Ni₃Au₂CuSn₆ (space group No. 162) / SevenNet-l3i5 (machine-learned potential) / volume per atom 19.7 Å3/atom
Pt₂Cu₃Al₄ (space group No. 10), zinc at the copper position (ZnCu) (next to 5 Al, 2 Cu and 3 Pt), site fraction 1/12 / MACE-MPA-0 (machine-learned potential) / substitutional energy 0.20 eV
TaVCu (space group No. 65) / PET-OMAD-S (machine-learned potential) / volume per atom 14.0 Å3/atom
NbCr₆SnGe₅ (space group No. 187) / MACE-MPA-0 (machine-learned potential) / elastic Debye temperature θ_D 387.0 K